DFT-HSE06 gives CuAg3Hg2Si2S8 (space group P1) (at 1 GPa) a volume per atom of 21 Å³/atom. DFT-r2SCAN predicts that monoclinic Al₇P₂Bi₃Sb₂ (space group Cm, no. 8) has a ΔE_f of -0.2 eV per atom. DFT-r2SCAN predicts that rhombohedral TaGd₆O₁₂ (space group R-3, no. 148) (remark: doubtful: it includes the strain energy of another functional's geometry) has a ΔE_f of -3.6 eV per atom. HSE06+D3 gives TiSn2S3Se3 (space group R3) a volume per atom of 24 Å³/atom. PBEsol+DMFT predicts that trigonal MoGeO₂ (space group P3m1, no. 156) has a calculated electronic band gap of 0.0 eV. DFT (LDA) predicts that MgZn3S3Te (space group P3m1) has a conduction-band effective mass of 0.15 mₑ. DFT-PBEsol predicts that β-BeO has a static dielectric constant ε_0 of 7. Experiment gives BeO (P63mc) a static permittivity of 6.6 (microwave). DFT-r2SCAN gives rhombohedral TiB₂ (space group R-3m, no. 166) a calculated electronic band gap of 0.0 eV. In experiments on TiB2 (phase not stated), the band gap is 0 eV (a metal, no gap). TASK predicts that cubic Pd₃LaB (space group Pm-3m, no. 221) has a calculated electronic band gap of 0.0 eV. PBEsol+DMFT predicts that tetragonal AgRu₂Co (space group P4/mmm, no. 123) has a largest paramagnetic-state d-shell local moment at long times of 0.534 μ_B, a largest instantaneous d-electron local moment of 1.597 μ_B and a m*/m_band of 1.589. DFT-PBEsol gives orthorhombic Ag₂SrGeS₄ (space group Pmn2₁, no. 31) (ε_biax = +3% in the (100) plane) a hole effective mass (harmonic mean over directions) of 1.257 mₑ, a ΔE vs. the undeformed cell of 3.546 meV/atom and an average in-plane normal stress (+ tensile, − compressive) of 0.843 GPa. SOGGA gives CoAu4Cu5 (space group P3m1) a volume per atom of 14 Å³/atom. rVV10 gives a 2D form of TlF an ionization potential of 5.9 eV. DFT-r2SCAN predicts that cubic Ru₃V (space group Pm-3m, no. 221) has a DOS within ~0.2 eV of E_F of 1.111 states/eV per atom, an avg. Fermi velocity v_F of 4.623 10⁵ m/s, a G_Hill of 146.0 GPa, a VRH Young's modulus of 376.7 GPa, a C11 of 427.2 GPa and a C12 of 235.7 GPa. GW (G0W0@HSE06) predicts that orthorhombic HfK₂Cs₂S₄ (space group C222, no. 21) has a calculated minimum direct band gap of 4.709 eV. DFT-PBEsol predicts that KCdCl2Br (space group P4/mmm) has a ΔE_f of -1.4 eV per atom. DFT-r2SCAN predicts that beta-HgS (space group F-43m, no. 216) (under uniaxial strain of +2.4% in the [110] direction) has a mass per unit volume of 7.344 g/cm3, an average nearest-neighbor distance ⟨d_NN⟩ of 2.576 Å, a shortest center-to-vertex distance in the S coordination polyhedron of 2.576 Å, a longest S bond length in the first coordination shell of 2.578 Å and a strain averaged over the two transverse directions of -0.928 %. Experimentally, unstrained HgS (β (black), F-43m) has a density of 7.73 g/cm³ (powder). DFT-r2SCAN predicts that cubic NaCs₂SbBr₆ (space group Fm-3m, no. 225) has a K_0 of 18 GPa. DFT-r2SCAN gives AlTe (space group Fm-3m) (on the lattice of InTe) a K_0 of 21 GPa. GLLB-SC predicts that CdZnS2 (space group P3m1) (+2% biaxial strain in the (0001) plane, other dimensions held) has a calculated electronic band gap of 2.6 eV. DFT-r2SCAN predicts that tetragonal Pu₃Ge (space group P4mm, no. 99) has a DOS within ~0.4 eV of E_F of 1.531 states/eV per atom and a largest single-site spin moment (m_max) of 5.422 μ_B. r2SCAN+rVV10 gives monoclinic TaTi₂S₆ (space group C2/m, no. 12) a volume per atom of 19 Å³/atom. DFT-r2SCAN gives tetragonal ZnCoZr₂ (space group P4/mmm, no. 123) (cell parameters taken from Ti₂CoZn) an average nearest-neighbor distance ⟨d_NN⟩ of 2.610 Å and an average nearest-neighbor distance at the 14-coordinate Zr site of 2.806 Å. rev-vdW-DF2 gives trigonal GeTeSe (space group P-3m1, no. 164) a volume per atom of 25 Å³/atom. DFT-PBEsol gives monoclinic CuAuRb₂Te₂ (space group C2/m, no. 12) (remark: without LO-TO splitting) a highest optical phonon frequency at Γ of 274 cm-1. DFT (LDA) gives CS2 (space group P42/mnm) (remark: doubtful) a hole effective mass (harmonic mean over directions) of 0.953 mₑ. MACE-MPA-0 (machine-learned potential) predicts that rhombohedral V₂NbTaC₃ (space group R3m, no. 160) has a K_0 of 263 GPa. TASK gives monoclinic PtV₂Nb₂ (space group Pm, no. 6) (Pm chemical order, 52% hetero-pairs) a DOS within ~0.4 eV of E_F of 0.982 states/eV per atom. PET-OMat-S (machine-learned potential) predicts that cubic NiRuMoNb (space group F-43m, no. 216) (remark: without LO-TO splitting) has a highest optical phonon frequency at Γ of 201 cm-1. DFT-r2SCAN gives trigonal HgPbS₂ (space group P3m1, no. 156) (at 2 gigapascals) a unit cell dimension a of 4.149 Å, a c of 7.822 Å, a mass per unit volume of 6.722 g/cm3 and an average nearest-neighbor distance ⟨d_NN⟩ of 2.600 Å. DFT-PBEsol predicts that orthorhombic Li₂Si₃O₇ (space group Pbcm, no. 57) (under uniaxial strain of -1.6% in the [100] direction) (remark: doubtful) has a hole effective mass (harmonic mean over directions) of 4.810 mₑ. DFT-PBEsol predicts that monoclinic MgAgSr₂ (space group P2₁/m, no. 11) (remark: without LO-TO splitting) has a highest optical phonon frequency at Γ of 197 cm-1.